Calculated properties

Formula & Symmetry & Case & Theory & Strain energy E_s [meV atom⁻¹] & Average in-plane stress (tensile positive) [GPa] \\
\hline
N5 Sc4 Y1 & R-3m & +0.8% biaxial strain in the (10-10) plane & PBEsol & 1.943 & 3.579 \\